First-principles data

crystal	space group	functional	remark	result
trigonal BaSr2S3	P-3m1	r2SCAN+rVV10	-	volume 29 Å³/atom
1T-HfS2	-	r2SCAN+SOC	The undoped crystal's own electrons and holes change the coefficient by 10 μV/K or more up to 10¹⁸ per cm³ at 900 K, and the second set's often at heavier doping and lower temperature too. Those values hang on the gap, and on giving electrons and holes the same relaxation time. r2SCAN usually makes a gap too narrow. HSE06 gives these bands a gap of 1.84 eV	undoped conductivity over relaxation time (a, 600 K) 4.2e-05 ×10¹⁸ per Ω m s; undoped conductivity over relaxation time (a, 900 K) 0.0062 ×10¹⁸ per Ω m s; undoped conductivity over relaxation time (c, 600 K) 4.8e-05 ×10¹⁸ per Ω m s; undoped conductivity over relaxation time (c, 900 K) 0.0054 ×10¹⁸ per Ω m s